Simulation summary

diamond-cubic Ge (Fd-3m), substitutional cobalt dopant, at the measured lattice, charge 0, spin 1/2, about C3v symmetry, nucleus: Ge with 4 Ge at 2.45 to 2.47 Å, 3.97 Å from the atom with the most spin, mean of 6 alike; PBEsol on HSE06 geometries (remark: another electronic state than HSE06's; may be spin-contaminated; the isotropic part lacks core polarization); a_iso(⁷³Ge): 0.08 MHz; ⁷³Ge anisotropic hf coupling A_aniso (A∥ = A_iso + 2A_aniso): 0.26 MHz